compound; symmetry; case; theory; remark; result
ligand-exchange pathway from Ti(CH3)Cl3 + SiCl4 to TiCl4 + SiCl3CH3 in the gas phase; -; -; transition-state theory with Eckart tunneling on ωB97M-V//ωB97X-D3(BJ); not checked against measurements; "log10 of the rate constant in cm³ molecule⁻¹ s⁻¹ (100 °C, high-pressure limit) -37.8; log10 of the rate constant in cm³ molecule⁻¹ s⁻¹ (200 °C, high-pressure limit) -33.2; log10 of the rate constant in cm³ molecule⁻¹ s⁻¹ (300 °C, high-pressure limit) -30.2; log10 of the rate constant in cm³ molecule⁻¹ s⁻¹ (400 °C, high-pressure limit) -28.0"
gaseous Sn(NH2)4; -; name: tetraamidotin; binary-encounter-Bethe (BEB) theory on G0W0 levels//ωB97X-D3(BJ); not checked against measurements; electron energy at the peak of the ionization cross section 73 eV
V_O–H complex near the o-Hf0.5Zr0.5O2(100)/a-SiO2 interface; -; 5.9 Å from interface 1, on the orthorhombic Hf0.5Zr0.5O2 side; r²SCAN; "one site in one model; not checked against measurements"; "binding energy (positive if bound) relative to a free H atom (charge +1 before and after) 3.75 eV; binding energy (positive if bound) relative to a free H atom (charge 0 before and after) 3.03 eV; binding energy (positive if bound) relative to a free H atom (charge -1 before and after) 3.19 eV; binding energy (positive if bound) relative to a free H atom (Fermi level at mid-gap of orthorhombic Hf0.5Zr0.5O2) 3.16 eV; binding energy (positive if bound) relative to a free H atom (Fermi level at the CBM of orthorhombic Hf0.5Zr0.5O2) 3.07 eV"
hydroxylated β-Ga2O3 (010) with 5.8 on-top OH/nm² and 5.8 bridging OH/nm²; -; reaction O-H* + SiH2Cl2 → O-SiH2Cl* + HCl (first ligand exchange), lateral cell size 1.37 nm²; r²SCAN+rVV10; "this method missed its lab check on barriers; a higher saddle may lie on the way; a lower path may exist; other bonds change too"; "activation barrier (from an intermediate) 1.17 eV; transition-state energy (relative to the separated reactants) -0.19 eV; reverse barrier (from an intermediate) 1.53 eV; overall barrier (largest rise from any state to a later one, desorption included) 1.51 eV"
amorphous InGaZnO_x (In/Ga/Zn molar ratio 1/1/4); -; O atom (bonded to 1 In, 1 Ga and 1 Zn at 1.82 to 2.10 Å), no defects, quench #6; r²SCAN; "such values missed their lab check; a learned potential made the glass"; "quadrupole coupling C_Q of ¹⁷O 5.64 MHz; field-gradient asymmetry η 0.86"
amorphous InGaO_x (In/Ga = 3/1); -; "O atom (bonded to 2 In and 1 Ga; 3.87 Å from the defect) at an O vacancy (charge 0; the missing O was bonded to 2 In and 2 Ga; nearest metals Ga at 1.7 Å, In at 2.3 Å, Ga at 2.4 Å, In at 2.5 Å and Ga at 3.5 Å)"; LAK on r²SCAN geometries; "such values missed their lab check; a learned potential made the glass; the structure isn't a minimum in HSE06; it may ionize in a larger cell"; quadrupole coupling C_Q of ¹⁷O 5.14 MHz
zinc-blende GaAs; F-43m; Mg on Ga's site next to N on As's site, charge -1, C3v symmetry, atom: the defect's Mg, with 1 N and 3 As as neighbours; r²SCAN; -; "on-site force constant (stiffest axis, with all other atoms held) 8.29 eV/Å²; on-site force constant (middle axis, with all other atoms held) 5.63 eV/Å²; on-site force constant (softest axis, with all other atoms held) 5.61 eV/Å²"
monoclinic zirconium(IV) oxide; -; N–Sr complex (N_{O}–Sr_{Zr}), charge +2, spin 1/2, on the O site with 3 Zr at a mean 2.09 Å, about C1 symmetry, nucleus: N with 2 O at 1.34 to 1.36 Å and 2 Zr at 2.41 to 2.63 Å, part of the defect and with the most spin; HSE06; -; "isotropic ¹⁴N hyperfine coupling a 41.1 MHz; axial ¹⁴N hyperfine coupling b (A∥ = a + 2b) 40.1 MHz; quadrupole coupling eQVzz/h of ¹⁴N 4.95 MHz; field-gradient asymmetry η 0.40; net spin on the atom (in its Voronoi cell) 0.645 electrons; net s spin on the atom (in its PAW sphere) 0.022 electrons"